Computed values

r2SCAN+rVV10 gives Be2Ge2TiZn [P4mm] a net magnetization of 0.0 μB per atom.
r2SCAN+U gives O5PV2 [I4_1/amd] a mass per unit volume of 3.91 g/cc and an energy above the convex hull of competing phases of -37 meV/atom.
DFT-r2SCAN gives Ge7Nb6Ni16 [Fm-3m] a net magnetization of 0.0 μB per atom.
r2SCAN+U predicts that Fe3Li3O8Sb [C2/m] has a net magnetization of 0.0 μB per atom.
DFT-r2SCAN gives tripotassium nitride (K3N) [P4/mmm] a site magnetic moment (max.) of 0.99 μB, a spontaneous magnetization of 0.00 T, a magnitude of the spin polarization at the Fermi level of 0.0 % and an E(lowest non-FM order) − E(FM) of -63 meV per magnetic atom.
DFT-r2SCAN gives C2CaLiN [C2/m] a heat of formation of -0.4 eV per atom.
a test of r2SCAN+U's magnetic order (no splitting calculated) gives CoSeO4·H2O [C2/c] a HSE06-calculated average altermagnetic (AM) splitting of opposite-spin bands of 0.000 eV.
r2SCAN+U gives RbCuFeF7 [P21/c] a site magnetic moment (max.) of 3.96 μB, a spontaneous magnetization of 0.00 T and an E(lowest non-FM order) − E(FM) of -1 meV per magnetic atom.